Simulation summary

| Formula | Space group | System | Method | Remark | Result |
|---|---|---|---|---|---|
| diplatinum silicide | I4/mmm, #139 | platinum self-interstitial | r2SCAN | this method missed its lab check on diffusion in compounds | in-plane migration energy E_m (⊥ c) 1.01 eV; E_a for diffusion in the a–b plane, formation energy included, stoichiometric material at 300 °C 3.88 eV; migration barrier along c 1.01 eV; activation enthalpy for diffusion parallel to c, ΔH_f + ΔH_m, at stoichiometry and 300 °C 3.88 eV |
| diffusion of the W self-interstitial along the (114)[1-10] symmetric tilt grain boundary in C11b WSi2 | - | - | PBEsol | not checked against measurements; a path might leave an antisite behind | migration energy barrier in the [1-10] direction 2.27 eV; migration energy barrier in the [22-1] direction 2.48 eV; lowest activation energy for migration along the boundary minus that in the bulk 0.69 eV; migration barrier in the easiest direction minus the bulk's, plus the segregation energy -5.18 eV |
| adsorbed copper atom on the Al/Cu-terminated (20-1) facet of CuAl in the C2/m structure | - | ideal cut, cell with β = 125° | r2SCAN | this method missed its lab check on pure metals' adatoms; a lower path may exist; a lower form of the defect may exist; another, rearranged cut of this plane is lower; this ideal face wouldn't be stable in equilibrium | migration barrier perpendicular to [0-10] 1.51 eV; E_f + E_m, diffusion ⊥ [0-10], stoichiometric, 300 °C 1.70 eV |
| cobalt disilicide | Fm-3m, #225 | Ag(i) diffusion | r2SCAN | not checked against measurements; a lower path may be missing | migration energy for three-dimensional diffusion 3.01 eV; E_sol of Ag at the highest saddle point (μ_Ag = E_bulk) 5.38 eV; diffusion barrier between interstitial sites, excluding paths that rest on a host atom's site 3.53 eV |
| ferroelectric orthorhombic hafnia | - | Ti(i) diffusion, path: the lowest for long-range travel along one line, charge +2 | HSE06 | depends on the cell's size; a change of spin could lower the barrier; not checked against measurements | migration energy 2.99 eV; ΔV_m (> 0 if the migration barrier rises under compression) -1.8 Å³ |
| diffusion of the Cu self-interstitial along the coincidence interface of Al-terminated θ-CuAl2(001) with TiN(001) | - | matched at 1:4 surface cells, rotated by 0°, TiN strained by 0.3% and 0.3% | r2SCAN | this method missed its lab check; an idealized interface | migration energy barrier in the [010] direction 1.78 eV; migration energy barrier in the [-100] direction 1.78 eV; lowest activation energy for migration along the boundary minus that in the bulk 1.04 eV; migration barrier in the easiest direction minus the bulk's, plus the segregation energy -0.50 eV |
| bcc niobium | - | H(i) diffusion, path: the lowest for long-range travel | RPBE | an unconfirmed saddle | migration energy 0.15 eV |
| C54 titanium disilicide | - | vacancy-assisted diffusion of substitutional gallium on titanium sites, path: the lowest for long-range travel along one line | PBEsol | not checked against measurements | migration energy 3.81 eV; ΔV_m (> 0 if the migration barrier rises under compression) 10.6 Å³; ∂E_m/∂ε_biax in the (001) plane, tensile strain positive -141 meV/%; strain derivative of the migration barrier for uniaxial stress along [100] (tensile strain positive) -18 meV/% |